According to r²SCAN, the (0001) surface plane of trigonal Tl₃Hf₇TaSb₄S₂₄ in P312 has an ionisation energy of 5.00 eV.

At the r²SCAN level, the (110) surface of NaBaSnTaO6 in F-43m shows an ionisation energy of 5.86 eV.

At the r²SCAN level, the (110) surface plane of tetragonal CaF₂ in P4₂/mnm shows an ionisation energy of 8.54 eV. Measurements on CaF2 (Fm-3m) find an ionisation energy of 11.96 eV (printed as work function, counted from valence band top).

At the r²SCAN+rVV10 level, the (001) surface of Hg3As4O12I2 in P-1 shows an ionisation energy of 6.85 eV.